Simulation summary

compound, space group, case, functional, remark, result
Sc2HfPd2Sn, I41/amd, -, r2SCAN, -, density 8.43 g/cm³; energy above competing phases 97 meV/atom; cohesive energy 5.01 eV/atom; states at Fermi level 0.37 per eV per atom
IrCu, P63/mmc, -, r2SCAN, -, density 16.24 g/cm³; energy above competing phases 33 meV/atom; cohesive energy 5.46 eV/atom; states at Fermi level 0.84 per eV per atom
TlAg3Mg4 (104) surface, P4/mmm, -, r2SCAN, -, surface energy 0.76 J/m²
La12Ru36Si23C, P-6m2, -, PBEsol, -, volume 16.2 Å³ per atom
B2 MnNi, Pm-3m, -, r2SCAN, -, net moment 2.41 μB per atom
Ti3GeSi5 (201) surface, C2, -, r2SCAN, "on (201), next to Si and Ti", barrier to splitting gaseous N2 in r2SCAN 0.11 eV; barrier to splitting adsorbed N2 in r2SCAN 0.77 eV; energy of N2's fragments side by side in r2SCAN -1.38 eV
Sn4KCs3P4, P6_3mc, -, r2SCAN, -, density 4.36 g/cm³; energy above competing phases 35 meV/atom; cohesive energy 2.88 eV/atom
Si2C2O, R-3m, -, r2SCAN, -, energy of formation -0.86 eV per atom
ZrIr2Pt, P4/mmm, "(111) surface, sites: 2", "RPA, on RPBE's structures", -, adsorption energy of CO in the RPA -1.87 eV
W12C12H, P-6m2, -, r2SCAN, -, volume 10.1 Å³ per atom
Pd8CuSb2, Immm, -, r2SCAN, -, volume 16.1 Å³ per atom
Al5LiS8, F-43m, no spin, r2SCAN+rVV10, -, computed band gap 2.59 eV
Zr2CN (10-10) surface, P6_3/mmc, -, r2SCAN, -, surface energy 1.81 J/m²
InAuHf, F-43m, -, LDA, -, computed least direct gap 0.76 eV
Al2Ca4Sb2Se3, R-3m, -, r2SCAN, -, bulk modulus 51 GPa
Bi2Th2Li4Te3, R-3m, -, r2SCAN+D4, -, net moment 0.00 μB per atom